DFT results

With DFT-r2SCAN, we obtain for Ga2Al2As3Sb [C2] (-2% biaxial strain in the (001) plane) a cell volume per atom of 23.7 Å3/atom.